Task: estimate the r2SCAN on r2SCAN+rVV10 geometries result for a surface Ta atom (bonded to H and 10 Ta, and to C of the adsorbate; level with the adsorbate-free surface's top heavy atom; one of 3 alike) beside reacted GaMe3 (split into CH3Ga (on Ta) and 2 × CH3 (on Ta)) on pristine Ta(110) (adsorbed at an areal density of 0.81/nm²) (remark: other products may be lower).
Answer: Bader charge of Ta (ground state) 0.11 e, Bader charge of Ta (with the core hole, counting its charge) -0.59 e and range of the initial-state Ta 4f7/2 shifts over the like atoms (highest less lowest) 0.05 eV